NaHgPS4 (space group I-4), (100) surface, 15.9 Å film / r²SCAN (remark: doubtful: the cells may differ in a second way, such as a distortion that only some of them made, so their differences needn't come from the stated change) / ionization energy: 5.8 eV
triclinic Mo4 Se10 Ta1 (space group P1, #1), 2D slab, number of layers: 2 / HSE06+D3(BJ) / calculated band gap: 0.0 eV
RbMgCrBr6, (11-20) film, about 10 Å thick / r²SCAN / ionization energy: 6.9 eV
tetragonal Al2 Sc2 Zn1 (space group P4/mbm, #127), (100) facet, slab thickness = 13.1 Å / HSE06 / work function: 3.5 eV
tetragonal Ga2 Si1 V5 (space group I4/mcm, #140) / r²SCAN / lattice constant a: 6.308 Å / lattice constant c: 10.91 Å
tetragonal Al1 Au2 In1 Te4 (space group I-42m, #121) / LDA / calculated band gap: 0.0 eV
rhombohedral Ga3 In2 P1 Sb4 (space group R3m, #160), (11-20) facet, slab thickness = 6.5 Å / HSE06 (remark: doubtful: it includes the strain energy of another functional's geometry) / surface energy: 0.4 J/m2
T′-La₂CuO₄ (space group I4/mmm, #139), phosphorus substitutional on oxygen (4-fold site), site fraction 1/20 / r²SCAN / substitution energy: 6.9 eV
hexagonal B1 C1 Li1 (space group P6₃/mmc, #194), (11-20) facet, slab thickness = 4.1 Å / vdW-DF-cx (remark: doubtful: it includes the strain energy of another functional's geometry) / surface energy: 3.3 J/m2
orthorhombic Al2 C4 Hg1 In1 Nb8 (space group Imm2, #44) / SOGGA / density of states within about 0.4 eV of the Fermi level: 0.423 states/eV per atom
rhombohedral Bi1 K1 S1 Se1 (space group R3m, #160), neutral selenium interstitial, 28 atoms per supercell / HSE06 / largest shift of a host atom: 1.435 Å
Li3MgAl4 (space group P-4m2), Zn substituting for Li (14-fold site), 1 in 12 / PET-OMat-S (machine-learned potential) / substitution energy: 0.0 eV
tetragonal Fe1 Ga2 Ir2 Mg1 Ti2 (space group P-4m2, #115), neutral iron-on-magnesium antisite defect, 32 atoms per supercell / r²SCAN / density of states within about 0.4 eV of the Fermi level: 0.556 states/eV per atom / spin polarisation near the Fermi level: -4.36 % / net spin moment of the cell: 5.975 μB / largest spin moment on one atom: 2.039 μB
SrNi2P2 (space group I4/mmm), (100) surface, 7.8 Å film / MACE-MPA-0 (machine-learned potential) / surface energy: 1.0 J/m2
tetragonal Co2 Fe13 Pt1 (space group P4/mmm, #123), nickel substitutional on iron (site 4 of 4), x_Ni = 7.69% / r²SCAN / density of states within about 0.4 eV of the Fermi level: 0.519 states/eV per atom / spin polarisation near the Fermi level: -49.63 % / net spin moment of the cell: 38.74 μB / largest spin moment on one atom: 3.013 μB
orthorhombic Pt5 Rh1 Y2 (space group Pbam, #55) / r²SCAN / lattice constant a: 5.790 Å / lattice constant b: 11.59 Å / lattice constant c: 4.058 Å